Simulation summary

Within r2SCAN+rVV10, the (11-1) surface of PbSnP4N8 in Cm (remark: may be polar) is found to have a γ_surf of 1.64 J/m². Within r2SCANh, orthorhombic Zn7PdTa16O48 in No. 65 is found to have a magnetic moment per atom of 0.03 μ_B/atom. Within r²SCAN, orthorhombic CaY2Co in No. 62 is found to have a V/N of 27.8 Å3/atom. MnFe6Co in R-3m was studied in r²SCAN, where its ΔH_f equals -0.01 eV atom⁻¹. hexagonal Sc6RuTe2 in No. 189 was studied in LDA, where its ΔH_f equals -0.79 eV atom⁻¹. an orthorhombic Ca4Cd3ZnHf8O24(100) slab in No. 26 was studied in r²SCAN, where its valence band maximum below the vacuum level equals 6.10 eV. A Cu_i center in rhombohedral Na8Bi3Nb4SbO24 in No. 146 was studied in r²SCAN, where its binding energy (BE) of one additional Cu atom equals 0.50 eV, its effective volume of one added copper atom equals 17.8 Å3 and its M_tot(host cell + one Cu atom) − M_tot(host cell) equals 1 Bohr magnetons. orthorhombic Hf3NbGaGe7 in No. 44 was studied in r²SCAN, where its D_calc equals 9.61 g/cm^3, its energy above the lowest-energy combination of other phases equals 29 meV per atom, its cohesive energy E_c equals 5.07 eV atom⁻¹ and its density of states at the Fermi energy equals 0.22 per eV per atom. Within r2SCAN+rVV10, trigonal MgGe2TeSe2 in No. 164 is found to have a modulus of elasticity in shear of 41 GPa and a Young's modulus of 101 GPa. Within r2SCAN+U+rVV10, monoclinic Cu5O4Cl in No. 11 is found to have a V/N of 12.6 Å3/atom. tetragonal In5SbAs4 in No. 82 was studied in HSE06, where its theoretical energy band gap equals 0.29 eV. Within r²SCAN, a monoclinic NbSbO5(111) slab in No. 9 (remark: may be polar) is found to have a γ_surf of 1.25 J/m².